DFT results

1. 4H-CSi in P6_3mc, vanadium at the Si position adjacent to B at the C position, 4H polytype, charge -1, spin 1/2, on the quasi-cubic site of C and the quasi-cubic site of Si, about Cs symmetry, nucleus: Si with 3 C at 1.90 to 1.92 Å and 1 B at 1.92 Å, 3.21 Å from the atom with the most spin, mean of 2 alike: HSE06 (remark: a mean over unlike nuclei or directions; sensitive to the k-mesh) site spin magnetisation (Voronoi-cell integration) 0.007 electrons, PAW-sphere s spin population of the atom 0.004 electrons, spin-up minus spin-down p occupation in the atom's PAW sphere 0.004 electrons, N_d↑ − N_d↓ in the atom's PAW sphere -0.001 electrons
2. c-Si, substitutional Te dopant adjacent to a substitutional Au dopant, charge 0, spin 1/2, about Cs symmetry, nucleus: Si with 4 Si at 2.32 to 2.36 Å, 3.84 Å from the atom with the most spin, mean of 2 alike: PBEsol on HSE06 geometries site spin magnetisation (Voronoi-cell integration) 0.019 electrons